Simulation summary

Crystal	Space group	System	observed	Method	Remark	Result
MgGeN2	R-3m, #166	-	-	PBE+D3+SOC	doubtful: it includes the strain energy of another functional's geometry	energy of formation -0.59 eV per atom
SnWO5	Pm	-	-	DFT-r2SCAN	doubtful: it includes the strain energy of another functional's geometry	energy of formation -1.95 eV per atom
SmFe2Pb2	I4/mmm, #139	-	-	DFT-PBEsol	-	energy of formation 0.18 eV per atom
CdMg3O4	P-4m2	-	-	DFT (LDA)	-	mean electron mass 0.29 electron masses
2H-SiC	P63mc, #186	+0.75% biaxial strain in the (0001) plane	-	rSCAN	-	energy relative to the unstrained cell 2.236 meV/atom; mean in-plane stress, positive in tension 4.608 GPa
In2AsP	P-4m2, #115	-	-	PBE0	-	computed band gap 1.28 eV
PdPtCl4	Pc, #7	-	-	DFT-PBEsol	doubtful	mean electron mass 1.95 electron masses
wurtzite GaN	P63mc, #186	+3.6% biaxial strain in the (11-20) plane	unstrained GaN (hexagonal, P63mc): static permittivity 9 (298 K)	DFT-PBEsol	doubtful	static permittivity 11.6
Na2Ba6BiSbO12	R-3	-	-	SevenNet-l3i5 (machine-learned potential)	-	elastic constant C44 35.03 GPa; Poisson's ratio (Hill average) 0.287; longitudinal speed of sound in a polycrystal 4.648 km/s; transverse speed of sound in a polycrystal 2.540 km/s; elastic Debye temperature 323.9 K
TaVS5	Pmm2, #25	at 3 GPa	-	DFT (LDA)	-	longest distance from V to its first shell of neighbours 2.500 Å; change in volume -2.988 %
InGaN2	P3m1	+2.4% uniaxial strain along [1-100]	-	PET-MAD-S 1.6 (machine-learned potential)	-	volume 13.6 Å³ per atom
B2 RuAl	-	+1.6% uniaxial strain along [001], other dimensions held	-	r2SCAN+rVV10	-	density of states within about 0.2 eV of the Fermi level 0.769 states/eV per atom; mean Fermi velocity 5.723 10⁵ m/s; energy relative to the unstrained cell 3.614 meV/atom; uniaxial stress, positive in tension 5.445 GPa
MgZnO2	Pm, #6	-1% biaxial strain in the (010) plane	Mg0.5Zn0.5O (alloy): band gap 4.5 eV (film, metastable solid solution)	DFT-PBEsol	-	computed band gap 1.67 eV
YSc2InN4	I-4m2	-	-	DFT (LDA)	-	elastic constant C13 116.4 GPa; elastic constant C33 367.3 GPa; elastic constant C44 138.0 GPa; Poisson's ratio (Hill average) 0.227; longitudinal speed of sound in a polycrystal 7.909 km/s; transverse speed of sound in a polycrystal 4.703 km/s
Li5VP2O9	I4/mcm, #140	-0.5% biaxial strain in the (100) plane	-	DFT-PBE	-	net moment 0.12 μB per atom
SrCa6Sn	P4/mmm, #123	-	-	DFT (LDA)	doubtful: the k-mesh, or the interpolation on it, may be too coarse	density of states within about 0.2 eV of the Fermi level 0.827 states/eV per atom